Cs2Pb2Br5Cl (I4/mmm) was studied in PBEsol, where its E$_{f}$ equals -1.44 eV per atom.